compound  symmetry  method  volume-normalized absorption cross section of a small nanosphere in water (400–700 nm) [μm²/μm³]  volume-normalized absorption cross section of a small nanosphere in water (700–1350 nm) [μm²/μm³]
Ga6NiMgCa2  P-3m1, trigonal  r2SCAN meta-GGA  14  5.2
NiLa2Ge  P21/m, monoclinic  r2SCAN meta-GGA  17  6.1
Al3AgNi2  P4/mmm, tetragonal  r2SCAN meta-GGA  16  8.4
Y2MgIr4Ge3  P-4m2  r2SCAN meta-GGA  15  6.5
CuSrGe  I41md, tetragonal  r2SCAN meta-GGA  32  7.5
AmAcN2  R-3m, rhombohedral  r2SCAN meta-GGA  19  10
Ca2In  P63/mmc  r2SCAN meta-GGA  34  5.4
Al8CuRh2  C2/m, monoclinic  r2SCAN meta-GGA  11  5.1